DFT results

Within r2SCAN+rVV10//rev-vdW-DF2, Ta(CH3)2(NH)Cl2* → Ta(CH3)(NH)Cl2* + CH3* on TaN(10-11) (ε phase, N-term.) (remark: this method puts whole depositions too far uphill) is found to have a ΔE of reaction with adsorbates at infinite separation of -1.21 eV. Within r2SCAN+rVV10//rev-vdW-DF2, SiBr2Cl2* dissociation to SiBr2Cl* + Cl* over Si-terminated HfSi(210) (lattice constants b < c < a) (remark: not checked against measurements) is found to have a ΔE of reaction with adsorbates at infinite separation of -2.28 eV.